Computed values

- Si-Si back-bond oxidation of corner Si(OH)-Si on an H-saturated Si10 cluster mimicking a (111) silicon face, by H2O2 and NH3 in water, 3 further explicit waters, etchant at 1 mol/L, its parts already together, multistep oxidation: ωB97M-V/SMD//B3LYP-D4 (remark: this method missed its lab check; no saddle was found, so a constrained structure stands in for it) electronic energy of the second transition state relative to the separated reactants (Si-Si breaks) -12.9 kJ/mol, electronic energy of the third transition state relative to the separated reactants (Si-O forms, O-O breaks and H transfer) -3.5 kJ/mol
- second intermediate in the aqueous cleavage of the Si-Si bond of Si(OH)3-Si(SiH3)(GeH3)2 (a cluster model of SiGe) by HF2⁻, 3 further explicit waters, etchant at 1 mol/L, associative path; at this point: with the bond broken and a new group on the center: B3LYP-D4/C-PCM Si-Si distance (bond to the leaving group) 4.301 Å, Si-F distance (new bond) 1.609 Å, angle between the new bond and the bond to the leaving group 148 degrees
- monoclinic hafnium oxide [P2_1/c], vanadium on the Hf site, charge +2, spin 1/2, about C1 symmetry, nucleus: O with 1 V at 1.73 Å and 2 Hf at 2.25 to 2.44 Å, 2.58 Å from the atom with the most spin: DD-PBE0 on HSE06 geometries (remark: a lower, rearranged state exists) isotropic ¹⁷O hyperfine coupling a -5.15 MHz, axial ¹⁷O hyperfine coupling b (A∥ = a + 2b) -4.89 MHz, quadrupole coupling eQVzz/h of ¹⁷O -1.75 MHz, net spin on the atom (in its Voronoi cell) 0.027 electrons
- tantalum disilicide (TaSi2) [P6_222], O trapped at a vacancy of Ta: RPBE on rescaled r2SCAN geometries (remark: not checked against measurements) log10 of the vacancies per host atom needed to trap half of the O (100 °C) -24.3, log10 of the vacancies per host atom needed to trap half of the O (400 °C) -13.7, log10 of the vacancies per host atom needed to trap half of the O (800 °C) -8.8
- amorphous oxide with a metal composition of In:Ga:Zn = 3:2:1, O atom (bonded to 2 In, 1 Ga and 1 Zn; 3.58 Å from the defect) at an O vacancy (charge +2; the missing O was bonded to 1 In, 2 Ga and 1 Zn; nearest metals Zn at 2.4 Å, Ga at 2.5 Å, In at 2.8 Å, Ga at 2.9 Å and Ga at 3.5 Å): DFT-r2SCAN (remark: not checked against measurements; a learned potential made the glass; without the cell's charged background, about 0.2 eV higher per unit of positive charge; with the core hole its sign may differ) initial-state O 1s binding-energy shift (relative to its element's mean in the defect-free film) 0.38 eV, initial-state O 1s binding-energy shift (relative to the same atom without the defect) 0.15 eV
- amorphous indium gallium oxide with an atomic In:Ga ratio of 1:2, Ga atom (bonded to 4 O at 1.79 to 1.89 Å), defect-free, quenched sample 8: LAK on r2SCAN geometries (remark: such values missed their lab check; a learned potential made the glass) quadrupole coupling C_Q of ⁷¹Ga -14.1 MHz
- amorphous SiO2 surface with OSiMe3 and OH densities of 2.1 and 2.1 nm⁻², respectively, C atom (in C5H10O2; bonded to 2 O and C, and to C of the surface) of reacted tBuCOOH (turned into C6H13O2 (with CH3 from the slab, on Si)), coverage 0.69 per nm²: r2SCAN ΔSCF on r2SCAN+rVV10 geometries (remark: not checked against measurements; one small patch, and a learned potential made the glass; the surface is metastable, as it has a lower form; other products may be lower) core-level C 1s binding-energy shift (relative to C bonded to 2 O and C in gaseous tBuCOOH) -2.25 eV, initial-state part of the C 1s shift (relative to C bonded to 2 O and C in gaseous tBuCOOH) -0.84 eV, final-state (screening) part of the C 1s shift (relative to C bonded to 2 O and C in gaseous tBuCOOH) -1.41 eV
- free-standing (010) slab of polar orthorhombic (Pca21) ZrO2 with 6 cation layers, polar axis c, with 4 H2O taken up on each face per 27 Å² cell: r2SCAN+rVV10 (remark: not checked against measurements; some molecules are loosely bound and turn easily; sensitive to the arrangement of H; the k-mesh can miss a band edge) electron affinity (from the bulk band edge, mean of both faces) 3.45 eV
- Si3Ge (P-4m2) with Sb on 1.04% of the Si sites (3.8×10²⁰ cm⁻³), ordered alloy, periodic array of neutral dopants, site beside 2 Si and 2 Ge, at the undoped r2SCAN lattice, site symmetry mm2, no spin-orbit coupling: TASK on r2SCAN geometries (remark: the same calculation in HSE06 missed its lab check; another form is close in energy, and other methods may prefer it) calculated change in the band gap (undoped host with as many electrons in jellium) -0.014 eV
- interfacial O-vacancy–NH complex at the monoclinic HfO2(001)/amorphous SiO2 interface, 0.2 Å into the monoclinic HfO2 from interface 1: TASK (remark: one site in one model; shallow levels aren't counted) stable charge with the Fermi level at the VBM of monoclinic HfO2 2 e, stable charge with the Fermi level at the CBM of monoclinic HfO2 0.00 e
- 4H-silicon carbide, Ag on the Si site (Ag_Si), 4H polytype, charge 0, spin 3/2, on the hexagonal site of Si, about C3v symmetry, nucleus: Si with 4 C at 1.84 to 1.89 Å, 3.11 Å from the atom with the most spin, mean of 6 alike: r2SCAN on HSE06 geometries (remark: the isotropic part lacks core polarization) isotropic ²⁹Si hyperfine coupling a 5.42 MHz, axial ²⁹Si hyperfine coupling b (A∥ = a + 2b) -0.27 MHz
- zirconium nitride (ZrN) [Fm-3m], under a constant hydrostatic tension of 2 GPa, in tension along [100], other stresses relaxed, stress and strain counted from the hydrostatic state: DFT-r2SCAN stiffness of the softest long-wavelength acoustic wave (at 5% tensile strain) 107.8 GPa, stiffness of the softest long-wavelength acoustic wave (at 7.5% tensile strain) 93.9 GPa
- a-InGaZnO4 (cooling rate 270 K/ps), O atom (bonded to 2 In, 1 Ga and 1 Zn; 3.53 Å from the defect) at an O vacancy with one H 3.5 Å away (charge -1; as H on metal; the missing O was bonded to 1 In and 3 Zn; the metals nearest to the vacant site are In at 1.6 Å, In at 1.8 Å, Zn at 2.0 Å, Zn at 3.6 Å and In at 3.9 Å): HSE06 on r2SCAN geometries (remark: such values missed their lab check; a learned potential made the glass; metals trap two of the electrons, and in HSE06 such forms are almost never as stable as charge +1; includes a lasting rearrangement of the glass) quadrupole coupling C_Q of ¹⁷O -3.77 MHz
- a-Al2O3 with 7.2 F/nm², ligand transfer F* + HCOOH → HCOO* + HF, which hands HCOO to a top Al atom (originally bonded to 2 O and 2 F), 1.11 nm² cell: rev-vdW-DF2//r2SCAN+rVV10 (remark: not checked against measurements; one patch of a glass that a learned potential made; the ligand ends on another atom; the surface is metastable, as it has a lower form) reaction energy (from the separated reactants to the separated products) 0.11 eV
- CHCHN* on Co/Si-terminated CoSi2(110): RPBE//rev-vdW-DF2 (remark: the same calculation in rev-vdW-DF2 missed its lab check) formation energy (against CH4(g), NH3(g) and H2(g)) 2.97 eV
- zirconium silicate (ZrSiO4) [I4_1/amd], P-H pair (P_Si–H_i), charge 0, Cs symmetry, local vibrational mode: the highest of 5, mainly a stretch of P-H: DFT-r2SCAN (remark: rough, as the stretch pulls hard on its neighbours) harmonic wavenumber 2597 cm-1, harmonic wavenumber (D in place of the defect's H) 1859 cm-1
- fluorite calcium fluoride, Y-H pair (Y_Ca–H_i), charge 0, C4v symmetry, local vibrational mode: the highest of 3, mainly a stretch of Y-H: RPBE at r2SCAN's lattice harmonic wavenumber 1075 cm-1
- cleavage of COOH* into CO2* + H* on a D0₂₃ ZrAl3(110) slab terminated by Al: rev-vdW-DF2 O-H distance in the transition state (breaking bond) 1.41 Å, magnitude of the transition state's imaginary frequency (rigid slab) 1375 cm-1, net Bader charge on the adsorbate in the transition state -1.67 e, zero-point correction to the forward barrier -0.23 eV
- oxygen monovacancy in the near-interface region of nitrogen-incorporated SiO2 on the 4H-SiC polar faces, 0.6 Å into the amorphous SiO2 from interface 2, the C face, (000-1), of 4H-SiC against nitrided SiO2, total charge 0, reaction: Si-C + H2 → Si-H + H-C: DFT-r2SCAN (remark: one path at one site in one model; may include a change elsewhere in the stack; the reactants have a lower arrangement; not checked against measurements) energy of the initial state relative to the neutral site alone and H2 in the gas 0.44 eV
- oxygen-vacancy–nitrogen complex near the interface of an amorphous Al2O3 film on amorphous InGa3Zn2O8, 5.2 Å into the amorphous Al2O3 from interface 1: HISS (remark: one site in one model; shallow levels aren't counted; the defect moves or rebonds away from this site; includes a wider rearrangement of the stack; a more oxidized form may be more stable) stable charge with the Fermi level at the VBM of amorphous InGa3Zn2O8 5 e
- 2H-tungsten disulfide [P6_3/mmc], vacancy on the S sublattice (V_S), net spin 0 μB at charge 0 and 1 μB at charge -1: HISS (remark: from an extrapolated curve; such barriers missed their lab check, and real ones can be far lower) classical capture barrier from the configuration-coordinate curves (electron capture at charge 0) 0.59 eV
- SiO2 layer on Si(001), Si dangling bond (backed by three Si, a model of the Pb1 centre) near the interface, 0.6 Å into the Si from interface 2, total charge 0, reaction: Si-H + H2S → Si-SH + H2: RPBE (remark: one path at one site in one model; not checked against measurements) reverse barrier 1.74 eV
- Pt(CH2)(CH3)(CO)2* on Pt(111): optB88-vdW//rev-vdW-DF2 (remark: the same calculation in rev-vdW-DF2 missed its lab check; a bond is so stretched that an adsorbate may be little more than its pieces; a ligand is bound by another atom than usual) formation energy (against Pt(s), CH4(g), H2O(g) and H2(g)) 3.58 eV
- polar orthorhombic HfO2 doped with 3.12% Sr (cation-site basis) with both compensating (1.56%) and uncompensated (3.12%) vacancies on the O sites, stress-free, one quasi-random Hf31SrO61 cell, single domain, axis 1 the long one and 3 along the polarization as counted from fluorite: DFT-HSE06 (remark: not checked against measurements) elastic constant C44 91 GPa, elastic constant C55 79 GPa, elastic constant C66 117 GPa
- cubic ceria, B on the O site (B_O): DFT-r2SCAN (remark: this charge state isn't settled) distance from the B atom to its nearest neighbour, O (charge +2) 1.36 Å, displacement of the B atom from the lattice site (charge +2) 1.09 Å
- amorphous oxide with a metal composition of In:Ga:Zn = 2:3:1, O atom (bonded to 2 In and 1 Ga; 3.00 Å from the defect) at interstitial H (charge +1; as a hydroxyl; nearest metals Ga at 2.5 Å, In at 2.6 Å, In at 2.6 Å, In at 2.8 Å and Zn at 3.2 Å): DFT-r2SCAN (remark: not checked against measurements; a learned potential made the glass; includes a lasting rearrangement of the glass; without the cell's charged background, about 0.2 eV higher per unit of positive charge; with the core hole its sign may differ) initial-state O 1s binding-energy shift (relative to its element's mean in the defect-free film) -0.20 eV, initial-state O 1s binding-energy shift (relative to the same atom without the defect) -0.14 eV
- an extra N atom in amorphous Ta50Si20N30, mean over cells, without zero-point energy: DFT-r2SCAN (remark: not checked against measurements; exchange with the host's own atoms wasn't searched, and may be easier; for H in metallic glasses such barriers are mostly above the measured ones; a learned potential made the glass) activation energy of permeation (per atom, from N2 gas) 0.81 eV
- rutile TiO2 with 1 Bi for Ti and 1 Ta for Ti in 16 formula units, lowest arrangement found, stress-free, space group C2, the ideal rutile cell's axes a ≤ b: DFT (LDA) (remark: not checked against measurements; the rutile cell can't hold a distortion that may lower it; functionals disagree on how polar it is; the cell is polar, so this may be a frozen ferroelectric's response; undoped rutile TiO2 comes out much too soft; includes local shifts around the defects) ionic polarization from formal charges 3.7 μC/cm²
- AlN(0001), with three F for every four top Al atoms, C atom (bonded to 3 H and O) of intact adsorbed MeOH, coverage 1.00 per nm²: HSE06 ΔSCF on r2SCAN+rVV10 geometries (remark: not checked against measurements; the slab has an unscreened polarization field; a bond of the surface opens) core-level C 1s binding-energy shift (relative to C bonded to 3 H and O in gaseous MeOH) 0.26 eV
- MoO2F2* dissociation to MoOF2* + O* on O/Mo(110) with an initial coverage of 10.7 O atoms/nm², 1.12 nm² cell: harmonic transition-state theory on r2SCAN+rVV10//rev-vdW-DF2 (remark: the same calculation in rev-vdW-DF2 missed its lab check on clean surfaces' barriers; the layer has a lower arrangement that the search missed; the barrier may be far too high, as the path may not begin at the reactant's lowest pose; the layer rearranges into a higher form than its reference, and a lower one may exist) log10 of the reaction probability per collision from the gas (300 °C, if the layer doesn't block it) 0.0
- product complex for the gas-phase protonolysis reaction MoH(O)2I + H2 → MoH2(O)2 + HI, singlet: ωB97X-D3(BJ) Mo-I distance (bond that the reaction breaks) 2.81 Å, Mo-I Mayer bond order (bond that the reaction breaks) 0.59, H-H distance (bond that the reaction breaks) 3.99 Å, H-H Mayer bond order (bond that the reaction breaks) 0.00, Mo-H distance (bond that the reaction forms) 1.72 Å, Mo-H Mayer bond order (bond that the reaction forms) 0.87
- ZrO2/SiO2 (IL)/Si(001), O atom (bonded to 1 H at 0.99 Å and 2 Si at 1.79 to 1.80 Å; bonded to the added H; at the Si/SiO2 interface at the channel's upper face) at interstitial H (charge +1; 1.0 Å into the amorphous SiO2 from the Si/SiO2 interface at the channel's upper face) in a stack: r2SCAN ΔSCF on HSE06 geometries (remark: atoms' shifts narrowly missed their lab check; one small model of the interface) core-level O 1s binding-energy shift (relative to the same atom without the defect) 2.78 eV